* MnFe4Co2Ni [#139], V_Ni^0, 32-atom host supercell: DFT-r2SCAN mean outward NN displacement Δr around the defect -0.107 Å, max. displacement of host atoms 0.107 Å
* Pd3Cu5 [#65]: DFT-r2SCAN ΔHf -0.1 eV atom⁻¹
* SrPbTeO6 [#149], V_O^0, 27-atom host supercell: DFT-HSE06 theoretical width of the largest electronic gap close to EF 2.740 eV, theoretical ε(lowest unoccupied) − ε(highest occupied) 2.740 eV
* In4Ga3BSb8 [#156]: DFT-r2SCAN ΔHf -0.1 eV atom⁻¹
* CaO2 [#205]: DFT-PBEsol ΔHf -2.0 eV atom⁻¹; vs observed: CaO2 (tetragonal, I4/mmm): formation enthalpy -659 kJ/mol
* half-Heusler LuPtSb(110) surface, slab thickness = 11.4 Å: DFT-PBEsol surface formation energy 1.4 J m⁻²
* Ru5Co4Ni [P4/m]: PBEsol+SOC near-Fermi-level density of states (DOS, window half-width ≈ 0.4 eV) 1.356 states/eV per atom, maximum local spin moment 0.742 Bohr magnetons, magnitude of the largest atomic orbital magnetic moment 0.028 Bohr magnetons
* Li4SeO5 [C2/c], (001) surface, 15.5 Å film: DFT-HSE06 theoretical bandgap energy 4.9 eV
* TlCuMnSe2 [#119]: r2SCAN+rVV10 (remark: not the ground state) theoretical width of the largest electronic gap close to EF 0.483 eV, theoretical ε(lowest unoccupied) − ε(highest occupied) 0.483 eV
* BaPdIn [#12]: DFT-r2SCAN near-Fermi-level density of states (DOS, window half-width ≈ 0.2 eV) 0.624 states/eV per atom
* In4AlP4Sb [Cm], neutral In vacancy (site 2 of 4), 30-atom cell, from the pure elements: DFT-PBEsol (remark: doubtful) defect formation energy 3.6 eV
* Mg2CuAs2O8 [#2], F_i^0, 26-atom host supercell: mTASK net magnetic moment of the simulation cell (spin only) 1.001 Bohr magnetons, maximum local spin moment 0.700 Bohr magnetons